Calculated properties

compound & symmetry & method & result \\
\hline
triclinic C$_{10}$H$_{15}$ClN$_4$OSZn & P$\bar{1}$, no. 2 & r²SCAN+rVV10 & effective hole mass along a direction 24° from the a axis 3.5 m_0; effective hole mass 24° away from the [111] direction 8.3 m_0; hole effective mass at 9° from the c axis 31 m_0 \\
In5SnBi & P4/mmm & r²SCAN & electric field gradient V$_{zz}$ at Sn 5.90 ×10²¹ V/m²; η of the EFG at Sn 0.00; electric field gradient V$_{zz}$ at Bi 26.0 ×10²¹ V/m²; η of the EFG at Bi 0.00; abs(C$_Q$) for Bi 265 MHz; highest pure quadrupole resonance frequency of bismuth 44.2 MHz \\
monoclinic Tl$_3$SmBi$_2$Se$_6$ & C2/m, no. 12 & r²SCAN+rVV10 & heat of formation -0.87 eV atom⁻¹ \\
cubic ordered Cd$_{0.75}$Zn$_{0.25}$Te & P$\bar{4}$3m, no. 215 & r²SCAN + SOC & SO split-off energy 0.84 eV; energy separation of the spin-split valence bands 0.00 meV; energy separation of the spin-split conduction bands 0.00 meV \\